DFT results

Within DFT (PBEsol), orthorhombic WGa3 [Pmm2] is found to have a bulk elastic modulus of 146 GPa.

tetragonal CaMg2NP [P4/mmm] was studied in PET-OMAD-S (machine-learned potential), where its bulk elastic modulus equals 82 GPa.

Within PET-OMat-S (machine-learned potential), CaCuGaAl2 [I4mm] is found to have a bulk elastic modulus of 68 GPa.

tetragonal Pd7Pb [I4/mmm] was studied in GFN1-xTB (tight binding), where its bulk elastic modulus equals 143 GPa.

Within HSE06 hybrid DFT, trigonal NiCuAl2 [P3m1] is found to have a bulk elastic modulus of 113 GPa.

Within PET-MAD-S 1.6 (machine-learned potential), Zr2MoN [Immm] is found to have a bulk elastic modulus of 143 GPa.

rhombohedral ZnSnAsSb [R3m] was studied in DFT (PBEsol), where its bulk elastic modulus equals 49 GPa.

hcp Pd [P63/mmc] was studied in DFT-LDA, where its bulk elastic modulus equals 224 GPa. Measurements on Pd (fcc, Fm-3m) find a bulk modulus of 184 GPa.

SrSi2 [P-3m1] was studied in PET-OMat-S (machine-learned potential), where its bulk elastic modulus equals 54 GPa. Experiment gives SrSi2 (SrSi2 type, P4332) a bulk modulus of 50.3 GPa.

Within rVV10, trigonal Hf2S3Te [P3m1] is found to have a bulk elastic modulus of 36 GPa.

cubic rubidium hexafluorotantalate [Fm-3m] was studied in DFT-LDA, where its bulk elastic modulus equals 23 GPa.

Within HSE06 hybrid DFT, HfTaSi [P4/nmm] is found to have a bulk elastic modulus of 175 GPa.

Within PET-OMAD-S (machine-learned potential), orthorhombic GaAlNAs [Pmn21] is found to have a bulk elastic modulus of 107 GPa.

double perovskite strontium aluminum niobate was studied in DFT (PBEsol), where its bulk elastic modulus equals 181 GPa.

Within DFT (PBEsol), YNi2In [P63/mmc] is found to have a bulk elastic modulus of 107 GPa.

triclinic MgZnSi2SbP3 [P1] was studied in DFT (PBEsol), where its bulk elastic modulus equals 72 GPa.